First-principles data

formula & case & method & electronic density of states near the Fermi level (within about 0.4 eV) [states/eV per atom] \\
\hline
B20 NiSi & Bi atom occupying a Si lattice site, on 1 of 16 sublattice sites & PBEsol & 0.353 \\